atomic Cl adsorbed on H-covered Co(0001) (1 ML H in fcc sites), at an adsorbate coverage of 1.19 per square nanometre by r2SCAN+rVV10 -> shortest bond from adsorbate Cl to surface Co 2.40 Å